Simulation summary

Crystal & Symmetry & Case & Theory & Remark & Result \\
\hline
CoPb2 & C2/m, #12 & - & HSE06 & doubtful: it relaxed to a cell whose proportions differ from the given one's by over 8% & magnetic moment 0.58 μB per atom \\
ReS2SeSnTe & Cm, #8 & biaxially strained by -3% in the (010) plane & HISS & - & calculated energy gap 0.00 eV \\
CuHfIn & P-62m, #189 & - & v2-sregTM & - & calculated energy gap 0.00 eV \\
AgCNO & R3m, #160 & - & LDA & - & electron effective mass 0.66 m_e \\